First-principles data

CsLaO$_2$ (cesium lanthanum oxide) (space group R$\bar{3}$m) by RPA@r²SCAN (remark: doubtful: it includes the strain energy of another functional's geometry) => E$_f$ -2.77 eV/atom
Nb-Fe compound Nb$_6$Fe$_7$ (space group R$\bar{3}$m), at 4 GPa by HSE => calculated band gap 0.00 eV
Co-Pd-Fe compound Co$_4$PdFe (space group Pmm2) by LDA => density of states within about 0.2 eV of the Fermi energy 0.984 states/eV per atom, spin polarization P close to the Fermi level -60.36 %, polycrystalline shear modulus in the Voigt-Reuss-Hill approximation 104.5 GPa, VRH Young's modulus 274.4 GPa, maximum local spin moment 2.588 Bohr magnetons, local orbital moment on the most magnetic species 0.067 Bohr magnetons
Co-Ag compound CoAg (space group R$\bar{3}$m), at 4 GPa by GGA-PBEsol (remark: doubtful) => MAE (positive for easy axis) -0.096 meV atom⁻¹, magnetocrystalline anisotropy energy density (positive for an easy axis) -1.150 MJ/m³
MnHfF$_6$ (manganese hafnium fluoride) (space group Fm$\bar{3}$m), spins tetrahedral by LDA+U => magnetic moment per atom 0.00 Bohr magnetons per atom
HfTiS2Se2 (space group P-3m1) by HSE06+D3(BJ) (remark: doubtful: it includes the strain energy of another functional's geometry) => E$_f$ -1.49 eV/atom
Sc$_3$GaSe$_3$S$_3$ (space group R3) by PBE0 => calculated band gap 2.37 eV
Mg4Zn4S7Se (space group P3m1), +3% biaxial strain in the (10-10) plane, other dimensions held by HSE => mean nearest-neighbour distance 2.432 Å, minimum first-shell distance around Se 2.538 Å, longest center-to-vertex distance in the Se coordination polyhedron 2.647 Å
Bi$_8$Te$_3$ (bismuth telluride) (space group R$\bar{3}$m), -3% uniaxial strain along [0001] by HSE06+D3(BJ) => calculated band gap 0.00 eV
Al$_4$NAs$_3$ (space group Amm2), at 6 GPa by r²SCAN => density of states within about 0.2 eV of the Fermi energy 0.080 states/eV per atom
ordered W$_{1.5}$Mo$_{1.5}$Pt (space group P$\bar{4}$m2), +2.4% biaxial strain in the (001) plane by LAK => density of states within about 0.2 eV of the Fermi energy 0.766 states/eV per atom
pyrite-type silicon dioxide (space group Pa$\bar{3}$) by GGA-PBEsol => Poisson's ratio (Hill) 0.222, longitudinal acoustic velocity (polycrystalline average) 11.83 km s⁻¹, v$_t$ (polycrystal) 7.074 km s⁻¹, Debye temperature (elastic) 1199 K; vs experiment: SiO2 (amorphous): longitudinal speed of sound = 5968 m/s, or 5.968 km/s (293 K, fused silica), transverse speed of sound = 3.75 km/s (approximate); SiO2 (amorphous, vitreous): Poisson's ratio = 0.17 (298 K); SiO2 (quartz, P3121): Debye temperature = 586 K (single crystal)
PdSnTeSe$_3$ (space group P2$_1$), -1% uniaxial strain along [010] by GGA-PBEsol => atomic volume 24.8 A^3/atom
eta2-AlCu (space group C2/m), +0.75% biaxial strain in the (001) plane by r²SCAN => longest center-to-vertex distance in the Cu coordination polyhedron 2.733 Å, out-of-plane strain normal to (001) -0.494 %
Mg-Hf-Mn compound Mg$_2$Hf$_2$Mn (space group I4/mmm) by PBEsol+DMFT => maximum dynamically screened moment of a d shell in the paramagnetic state 0.143 Bohr magnetons, largest equal-time local magnetic moment of any d shell 1.792 Bohr magnetons, quasiparticle mass renormalisation 1.084
C10H10AgN2S8 (space group P-1) by rVV10 => calculated band gap 0.00 eV